Relaxed structures from a DFT study of the reaction Rh(acac)(CO)2* + O* → Rh(acac)(CO)* + CO2* on Rh(211) precovered with 7.9 O per nm²

They can include metastable forms and reference structures, such as a clean host or a free molecule. Learned potentials proposed many of the starting structures, and made any amorphous part.

A slab (O14Rh120), relaxed in rev-vdW-DF2 with the first 60 atoms held:
134
Lattice="13.4753 0 0 -2.6951 13.2031 0 0 0 27.5" pbc="T T F"
Rh 6.738 0 6
Rh -0.27 1.32 6
Rh 6.199 2.641 6
Rh -0.808 3.961 6
Rh 5.66 5.281 6
Rh -1.347 6.601 6
Rh 5.121 7.922 6
Rh -1.887 9.242 6
Rh 4.582 10.562 6
Rh -2.426 11.883 6
Rh 2.156 0.44 6.778
Rh 8.624 1.76 6.778
Rh 1.617 3.081 6.778
Rh 8.085 4.401 6.778
Rh 1.078 5.721 6.778
Rh 7.546 7.042 6.778
Rh 0.539 8.362 6.778
Rh 7.007 9.682 6.778
Rh 0 11.002 6.778
Rh 6.468 12.323 6.778
Rh 11.05 0.88 7.556
Rh 4.043 2.2 7.556
Rh 10.511 3.521 7.556
Rh 3.504 4.841 7.556
Rh 9.972 6.161 7.556
Rh 2.965 7.482 7.556
Rh 9.433 8.802 7.556
Rh 2.426 10.122 7.556
Rh 8.894 11.443 7.556
Rh 1.887 12.763 7.556
Rh 0 0 8.334
Rh 6.468 1.32 8.334
Rh -0.539 2.641 8.334
Rh 5.929 3.961 8.334
Rh -1.078 5.281 8.334
Rh 5.39 6.601 8.334
Rh -1.617 7.922 8.334
Rh 4.851 9.242 8.334
Rh -2.156 10.562 8.334
Rh 4.312 11.883 8.334
Rh 8.894 0.44 9.112
Rh 1.887 1.76 9.112
Rh 8.355 3.081 9.112
Rh 1.347 4.401 9.112
Rh 7.816 5.721 9.112
Rh 0.808 7.042 9.112
Rh 7.277 8.362 9.112
Rh 0.27 9.682 9.112
Rh 6.738 11.002 9.112
Rh -0.269 12.323 9.112
Rh 4.312 0.88 9.89
Rh 10.78 2.2 9.89
Rh 3.773 3.521 9.89
Rh 10.241 4.841 9.89
Rh 3.234 6.161 9.89
Rh 9.702 7.482 9.89
Rh 2.695 8.802 9.89
Rh 9.163 10.122 9.89
Rh 2.156 11.443 9.89
Rh 8.624 12.763 9.89
Rh 5.653 5.259 10.638
Rh 5.112 7.91 10.618
Rh 4.588 10.547 10.633
Rh 11.041 11.889 10.644
Rh 4.038 13.191 10.643
Rh 13.195 1.338 10.654
Rh 6.196 2.615 10.679
Rh 12.647 3.96 10.665
Rh 12.114 6.614 10.665
Rh 11.556 9.26 10.683
Rh 2.158 0.448 11.379
Rh 1.595 3.074 11.44
Rh 8.077 4.377 11.385
Rh 1.061 5.737 11.373
Rh 7.508 7.01 11.391
Rh 0.511 8.374 11.404
Rh 6.992 9.686 11.442
Rh 6.469 12.316 11.392
Rh 8.603 1.749 11.49
Rh -0.033 11.003 11.457
Rh 11.045 0.861 12.175
Rh 4.043 2.211 12.16
Rh 10.487 3.539 12.195
Rh 3.484 4.841 12.161
Rh 9.948 6.146 12.18
Rh 2.926 7.505 12.183
Rh 9.397 8.761 12.171
Rh 2.421 10.133 12.157
Rh 8.897 11.441 12.164
Rh 1.873 12.764 12.189
Rh 13.433 0.067 12.975
Rh -0.532 2.689 13.021
Rh 12.313 5.319 13.043
Rh 5.344 6.571 12.958
Rh 11.793 7.979 13.037
Rh 4.867 9.162 12.987
Rh 4.337 11.775 12.968
Rh 6.469 1.222 13.081
Rh 5.879 3.921 13.063
Rh -2.169 10.656 13.135
Rh 1.36 4.499 13.735
Rh 7.746 5.689 13.728
Rh 7.248 8.231 13.687
Rh -0.267 12.409 13.749
Rh 8.934 0.383 13.783
Rh 1.867 1.898 13.895
Rh 8.317 2.997 13.86
Rh 0.839 7.12 13.892
Rh 0.301 9.831 13.852
Rh 6.752 10.825 13.892
Rh 3.269 6.225 14.427
Rh 3.72 3.698 14.491
Rh 9.625 7.45 14.525
Rh 2.822 8.819 14.461
Rh 9.153 9.885 14.482
O 1.037 0.268 14.625
Rh 4.254 1.065 14.64
Rh 10.908 2.166 14.624
Rh 10.205 4.841 14.616
Rh 2.29 11.698 14.627
O 5.361 11.975 14.629
O 6.919 4.209 14.715
O -0.038 5.485 14.665
O -0.605 8.272 14.656
Rh 8.843 12.552 14.704
O 5.932 0.227 14.884
O 12.684 2.703 14.934
O 10.468 11.248 14.902
O 10.168 0.533 15.387
O 1.651 10.057 15.401
O 9.479 3.25 15.493
O 3.018 2.219 15.559
O 7.866 10.898 15.571
O 10.319 6.328 15.813
